Calculated properties

loss of one Cl atom from adsorbed SiClOCH(CH<sub>3</sub>)<sub>2</sub> to the surface, forming SiOCH(CH<sub>3</sub>)<sub>2</sub>* and Cl*, on Si-terminated TiSi<sub>2</sub> (C54) (111) / r2SCAN+rVV10//rev-vdW-DF2 (remark: the same calculation in rev-vdW-DF2 missed its lab check) / activation energy from the adsorbed reactant: 0.70 eV
CCO* dissociation into CO* and C* on Ru(10-15) / RPBE//rev-vdW-DF2 / activation energy from the adsorbed reactant: 0.44 eV
elementary step Mo(OH)* + * → Mo* + OH* on Mo(110) / optB88-vdW//rev-vdW-DF2 (remark: the same calculation in rev-vdW-DF2 missed its lab check) / activation energy from the adsorbed reactant: 0.27 eV
CH<sub>3</sub>NC(CH<sub>3</sub>)NC(ads) → CH<sub>2</sub>NC(CH<sub>3</sub>)NC(ads) + H(ads) on the Ir(111) surface / optB88-vdW//rev-vdW-DF2 (remark: the same calculation in rev-vdW-DF2 missed its lab check) / activation energy from the adsorbed reactant: 0.62 eV
reaction CCHC* → CHC* + C* on Rh(111) precovered with 4.0 CO per nm², 1.01 nm² cell / optB88-vdW//rev-vdW-DF2 (remark: the same calculation in rev-vdW-DF2 missed its lab check on clean surfaces' barriers) / activation energy from the adsorbed reactant: 1.27 eV / E<sub>a</sub>,rev (from separately adsorbed products): 1.03 eV / transition-state energy relative to that on the clean surface, both referenced to the gas phase: 0.14 eV
CHCHCHCCH_ad → CHCHCHC_ad + CH_ad on NiSi(010) (Ni/Si-term., b < a < c) / RPBE//rev-vdW-DF2 (remark: the surface itself rearranges) / activation energy from the adsorbed reactant: 1.47 eV
MoO<sub>2</sub>(ads) → MoO(ads) + O(ads) on tetragonal MoSi<sub>2</sub>(110) (Mo/Si termination) / rev-vdW-DF2 (remark: this method missed its lab check) / activation energy from the adsorbed reactant: 1.41 eV
CH<sub>3</sub>F(ads) → CH<sub>3</sub>(ads) + F(ads) on the W(110) surface / rev-vdW-DF2 (remark: this method missed its lab check) / activation energy from the adsorbed reactant: 0.78 eV / energy of the activated complex relative to the reactant in the gas phase: 0.44 eV
the reaction SiH2N(CH3)2* → N(CH3)2* + SiH2* on Si-terminated MnP-type RhSi(011) (axes b < a < c) / optB88-vdW//rev-vdW-DF2 (remark: the same calculation in rev-vdW-DF2 missed its lab check) / activation energy from the adsorbed reactant: 0.55 eV
reaction Al(CH3CH(CH2)CH3)I* → Al(CH3CH(CH2)CH3)* + I* on Al-terminated θ-CuAl2(001) / RPBE//rev-vdW-DF2 / activation energy from the adsorbed reactant: 0.24 eV
reaction Zr(N(CH3)2)(Cp)* → Zr(Cp)* + N(CH3)2* on Si-terminated ZrSi2(021) (axes c < a < b) / optB88-vdW//rev-vdW-DF2 (remark: the same calculation in rev-vdW-DF2 missed its lab check) / activation energy from the adsorbed reactant: 0.27 eV
the reaction CHCHC* → CCHC* + H* on Ni(111) / RPBE//rev-vdW-DF2 / activation energy from the adsorbed reactant: 0.87 eV